Within SCAN+rVV10, a NaIrS2(11-20) slab (#164) (d_slab = 7.3 Å) (remark: doubtful: it includes the strain energy of another functional's geometry) is found to have a surface energy of 1.34 J/m².